{"compound": "monoclinic Co3AgCu2", "space_group": "#6", "method": "PBEsol+DMFT", "largest persistent d-electron local moment in the paramagnet [μB]": 1.303, "maximum instantaneous local moment of a d shell [μB]": 1.746, "mass enhancement m*/m": 4.334}
{"compound": "orthorhombic MnRh6Cd5", "space_group": "#65", "method": "PBEsol+DMFT", "largest persistent d-electron local moment in the paramagnet [μB]": 3.989, "maximum instantaneous local moment of a d shell [μB]": 4.093}
{"compound": "hexagonal La3RhAl3Sn2", "space_group": "#189", "method": "PBEsol+DMFT", "largest persistent d-electron local moment in the paramagnet [μB]": 0.032, "maximum instantaneous local moment of a d shell [μB]": 1.206, "mass enhancement m*/m": 1.014}
{"compound": "MnAl", "space_group": "Pm-3m", "system": "Hf substituting for Mn, 1 in 16", "method": "PBEsol+DMFT", "largest persistent d-electron local moment in the paramagnet [μB]": 2.687, "maximum instantaneous local moment of a d shell [μB]": 3.037}
{"compound": "hexagonal FePd3", "space_group": "#194", "system": "neutral B interstitial defect, cell size N_atoms = 24", "method": "PBEsol+DMFT", "largest persistent d-electron local moment in the paramagnet [μB]": 2.977, "maximum instantaneous local moment of a d shell [μB]": 3.079}
{"compound": "stannite Cu2CdGeTe4", "system": "substitutional Cr on the Cu site, 1 out of 8", "method": "PBEsol+DMFT", "largest persistent d-electron local moment in the paramagnet [μB]": 4.670, "maximum instantaneous local moment of a d shell [μB]": 4.708}
{"compound": "monoclinic CoAu2CuSn4", "space_group": "#10", "system": "substitutional Pt on the Cu site, 1 out of 4", "method": "PBEsol+DMFT", "largest persistent d-electron local moment in the paramagnet [μB]": 0.228, "maximum instantaneous local moment of a d shell [μB]": 1.370}
{"compound": "Fe2Ni3Pt4", "space_group": "Fmm2", "method": "PBEsol+DMFT", "largest persistent d-electron local moment in the paramagnet [μB]": 2.652, "maximum instantaneous local moment of a d shell [μB]": 2.859}
{"compound": "NiSiP2", "space_group": "P3m1", "system": "Ga substituting for Si, 1 in 9", "method": "PBEsol+DMFT", "largest persistent d-electron local moment in the paramagnet [μB]": 0.079, "maximum instantaneous local moment of a d shell [μB]": 1.022}
{"compound": "monoclinic MnTe2S6", "space_group": "#12", "system": "neutral Te self-interstitial, cell size N_atoms = 27", "method": "PBEsol+DMFT", "largest persistent d-electron local moment in the paramagnet [μB]": 4.068, "maximum instantaneous local moment of a d shell [μB]": 4.173}
{"compound": "eta-Ti4Cu2O", "system": "substitutional Fe on the Ti site (6-fold site), 1 out of 16", "method": "PBEsol+DMFT", "largest persistent d-electron local moment in the paramagnet [μB]": 1.608, "maximum instantaneous local moment of a d shell [μB]": 2.300}
{"compound": "tetragonal TaRh4", "space_group": "#139", "method": "PBEsol+DMFT", "largest persistent d-electron local moment in the paramagnet [μB]": 0.149, "maximum instantaneous local moment of a d shell [μB]": 1.310, "mass enhancement m*/m": 1.191}